According to LAK on r²SCAN geometries, a Zn atom (bonded to 4 O and 1 H; to 4 O without the defect; 2.10 Å from the defect) at interstitial H (charge -1; as H on metal; nearest metals Zn at 1.7 Å, In at 2.0 Å, Zn at 2.1 Å, Ga at 2.7 Å and Ga at 3.4 Å) in non-crystalline InGaZnO4 formed by cooling at 270 kelvin per picosecond (remark: such values missed their lab check; a learned potential made the glass; usually not the lowest form at this charge) has a ⁶⁷Zn quadrupolar coupling constant C_Q of -23.7 MHz.